pristine (111) facet of Ag, ordered monolayer of the sulfonic acid C4H10O3S (R-SO3H → RSO3* + ½ H2, R = butyl), 4.63 molecules/nm², 1 per cell
functional: rev-vdW-DF2
number of gauche bonds in the tails: 0 per cell
mean number of bonds to the surface: 3 per molecule
mean bond length from the molecule's O to the surface's Ag: 2.31 Å

hydroxylated monoclinic ZrO2(-111) with 4.5 bridging OH per nm², ordered monolayer of the aminosilane C8H21NSi (O-H* + R-SiMe2(NMe2) → O-SiMe2R* + HNMe2, R = butyl), 2.25 molecules/nm², 1 per cell
functional: rev-vdW-DF2
remark: includes a rearrangement of the surface
number of gauche bonds in the tails: 0 per cell
mean number of bonds to the surface: 1 per molecule
bond length from the molecule's Si to the surface's O: 1.66 Å

bare rutile TiO2(110), ordered monolayer of the thiol C10H5F17S (R-SH → RS* + H*, R = 1H,1H,2H,2H-perfluorodecyl, H* on a surface anion), 2.61 molecules per nm², 1 per cell
functional: rev-vdW-DF2
remark: sensitive to the slab's thickness
number of gauche bonds in the tails: 0 per cell
mean number of bonds to the surface: 1 per molecule
bond length from the molecule's S to the surface's Ti: 2.42 Å

pristine (0001) facet of Co, ordered monolayer of the phosphonic acid C18H39O3P (R-PO(OH)2 → RPO3* + H2, R = octadecyl), 3.81 molecules/nm², 1 per cell
functional: rev-vdW-DF2
number of gauche bonds in the tails: 0 per cell
mean number of bonds to the surface: 3 per molecule
mean bond length from the molecule's O to the surface's Co: 1.91 Å

clean rutile SnO2 (110) surface, ordered monolayer of the phosphonic acid C10H6F17O3P (R-PO(OH)2 → RPO3H* + H*, R = 1H,1H,2H,2H-perfluorodecyl, H* on a surface anion), 3.11 molecules/nm², 2 per cell
functional: rev-vdW-DF2
remark: sensitive to the slab's thickness; a proton has passed between the heads, so the equation gives their average form
number of gauche bonds in the tails: 1 per cell
mean number of bonds to the surface: 1.5 per molecule
mean bond length from the molecule's O to the surface's Sn: 2.10 Å

clean wurtzite ZnO(10-10), ordered monolayer of the amine C18H39N (R-NH2 → RNH2*, R = octadecyl), 4.47 molecules/nm², 3 per cell
functional: rev-vdW-DF2
number of gauche bonds in the tails: 0 per cell
mean number of bonds to the surface: 1 per molecule
mean bond length from the molecule's N to the surface's Zn: 2.11 Å

pristine (111) facet of Al, ordered monolayer of the thiol C10H5F17S (R-SH → RS* + ½ H2, R = 1H,1H,2H,2H-perfluorodecyl), 3.63 molecules/nm², 1 per cell
functional: rev-vdW-DF2
number of gauche bonds in the tails: 0 per cell
mean number of bonds to the surface: 2 per molecule
mean bond length from the molecule's S to the surface's Al: 2.46 Å

bare AlN(10-10), ordered monolayer of the thiol C4H10S (R-SH → RS* + H*, R = butyl, H* on a surface anion), 3.24 molecules per nm², 1 per cell
functional: rev-vdW-DF2
number of gauche bonds in the tails: 0 per cell
mean number of bonds to the surface: 2 per molecule
mean bond length from the molecule's S to the surface's Al: 2.47 Å

bare Ni(111), ordered monolayer of the thiol C11H24OS (R-SH → RS* + ½ H2, R = 11-hydroxyundecyl), 5.5 molecules per nm², 2 per cell
functional: rev-vdW-DF2
number of gauche bonds in the tails: 0 per cell
mean number of bonds to the surface: 3 per molecule
mean bond length from the molecule's S to the surface's Ni: 2.31 Å

pristine (0001) facet of Re, ordered monolayer of the thiol C8H18S (R-SH → RS* + ½ H2, R = octyl), 4.36 molecules/nm², 2 per cell
functional: rev-vdW-DF2
number of gauche bonds in the tails: 0 per cell
mean number of bonds to the surface: 3 per molecule
mean bond length from the molecule's S to the surface's Re: 2.53 Å

pristine (110) facet of Ta, ordered monolayer of the thiol C18H38S (R-SH → RS* + ½ H2, R = octadecyl), 3.72 molecules/nm², 2 per cell
functional: rev-vdW-DF2
number of gauche bonds in the tails: 0 per cell
mean number of bonds to the surface: 4 per molecule
mean bond length from the molecule's S to the surface's Ta: 2.59 Å

pristine (111) facet of Pt, ordered monolayer of the alcohol C4H10O (R-OH → RO* + ½ H2, R = butyl), 3.75 molecules/nm², 1 per cell
functional: rev-vdW-DF2
number of gauche bonds in the tails: 0 per cell
mean number of bonds to the surface: 1 per molecule
bond length from the molecule's O to the surface's Pt: 2.01 Å

clean rutile GeO2 (110) surface, ordered monolayer of the alcohol C18H38O (R-OH → RO* + H*, R = octadecyl, H* on a surface anion), 3.74 molecules/nm², 2 per cell
functional: rev-vdW-DF2
remark: sensitive to the slab's thickness; protons moved, so the layer isn't quite the equation's product
number of gauche bonds in the tails: 0 per cell
mean number of bonds to the surface: 1 per molecule
mean bond length from the molecule's O to the surface's Ge: 1.97 Å

clean (100) facet of ZrN, ordered monolayer of the carboxylic acid C19H38O2 (R-COOH → RCOO* + ½ H2, R = octadecyl), 4.77 molecules/nm², 1 per cell
functional: rev-vdW-DF2
number of gauche bonds in the tails: 0 per cell
mean number of bonds to the surface: 2 per molecule
mean bond length from the molecule's O to the surface's Zr: 2.20 Å

clean (10-10) facet of GaN, ordered monolayer of the thiol C11H24OS (R-SH → RS* + H*, R = 11-hydroxyundecyl, H* on a surface anion), 4.06 molecules/nm², 2 per cell
functional: rev-vdW-DF2
number of gauche bonds in the tails: 0 per cell
mean number of bonds to the surface: 1.5 per molecule
mean bond length from the molecule's S to the surface's Ga: 2.43 Å

pristine (0001) facet of Ti, ordered monolayer of the amine C4H11N (R-NH2 → RNH2*, R = butyl), 4.49 molecules/nm², 1 per cell
functional: rev-vdW-DF2
remark: r2SCAN+rVV10's magnetism here may be an artefact; without spin, though the layer may be magnetic
number of gauche bonds in the tails: 0 per cell
mean number of bonds to the surface: 1 per molecule
bond length from the molecule's N to the surface's Ti: 2.24 Å